Calculated properties

Ge(100)-(2×1), with one Br on each dimer atom, etch step (*Ge)2(*GeBr)GeBr + Br2(g) → (*Ge)2GeBr2 + *GeBr2 (Br2 breaking the Ge-Ge dimer bond), 1.28 nm² cell | rev-vdW-DF2//r2SCAN+rVV10 (remark: not checked against measurements) | adsorption energy before reaction (negative if bound) -0.27 eV | reaction energy (from the separated reactants to the product) -0.63 eV